Simulation summary

gas-phase reaction ZnMe2 + H2S → ZnMe(SH) + CH4 by transition-state theory on PBE0-D3(BJ) (remark: not checked against measurements; the barrier from the reactants' complex may be much higher) => log10 of the rate per molecule in s⁻¹ under 100 Pa of the co-reactant (200 °C) -3.6, log10 of the rate per molecule in s⁻¹ under 100 Pa of the co-reactant (300 °C) -2.4, log10 of the rate per molecule in s⁻¹ under 100 Pa of the co-reactant (400 °C) -1.4
CH3NHCH adsorbed on Si-terminated CoSi2(111) by RPBE//rev-vdW-DF2 (remark: the same calculation in rev-vdW-DF2 missed its lab check) => formation energy (against CH4(g), NH3(g) and H2(g)) 2.93 eV
amorphous SiO2 with 4.1 OH/nm², reaction O-H* + Hf(MeCp)2Me(OMe) → O-Hf(MeCp)2(OMe)* + CH4 (Hf(MeCp)2Me(OMe) = methoxo(methyl)bis(methylcyclopentadienyl)hafnium) at a full inhibitor layer of (dimethylamino)trimethylsilane (bound by SiMe3(NMe2) + H* → SiC3H9* + C2H7N; 2.8 per nm²), less one molecule per cell,, 1.45 nm² cell by r²SCAN+rVV10 (remark: one patch of a glass that a learned potential made; the slab has a lower form) => reacting H-C distance at the transition state 1.44 Å, reacting Hf-O distance at the transition state 2.65 Å, reacting O-H distance at the transition state 1.14 Å, reacting Hf-C distance at the transition state 2.49 Å
zirconium aluminum carbide (Zr5Al3C) (P6_3/mcm), r2SCAN structure by PBEsol + Boltzmann transport with a constant mean free path (remark: the same calculation in r2SCAN missed its lab check; so anisotropic that a polycrystal's value can lie far from the mean) => apparent carrier density from the size of the mean Hall coefficient at 295 K 3.29 ×10²² cm⁻³, Hall mobility at 295 K per nm of mean free path 1.20 cm²/(V s)
monoclinic HfO2 (P2_1/c), In substituting for Hf (InHf), charge -1 by HSE06 => distance from In to O (the 7th nearest O) 2.38 Å, stretching force constant between In and O (the 7th nearest O) -0.1 eV/Å²
gaseous Mo(CO)(PF3), name: carbonyl(trifluorophosphine)molybdenum by ωB97M-V//ωB97X-D3(BJ) (remark: a ground state's spin is unsure) => Mo 4d share of the orbital emptied by vertical ionization 74 %, O 2p share of the orbital emptied by vertical ionization 8 %, P 3p share of the orbital emptied by vertical ionization 6 %, C 2p share of the orbital emptied by vertical ionization 6 %, root-mean-square radius of the orbital emptied by vertical ionization 1.6 Å
bare (110)-oriented molybdenum surface, C atom (bonded to 3 H and N; one of 8 alike) of intact adsorbed Zr(NMe2)4, coverage 0.89 per nm² by r²SCAN+rVV10 => shortest bond length C-H 1.09 Å, longest bond length C-H 1.11 Å, bond length C-N 1.46 Å, height above the adsorbate-free surface's top heavy atom 2.9 Å
amorphous-phase AlOF, reaction Al* + F* + Sn(acac)2(g) → Al(acac)* + SnF(acac)(g) at a top Al atom (originally bonded to 4 F and 2 O), in a rebuilt form of the surface, 1.39 nm² cell by ωB97M-V//r²SCAN+rVV10 (remark: not checked against measurements; one site of one small amorphous model) => reaction energy of the ligand's uptake -1.24 eV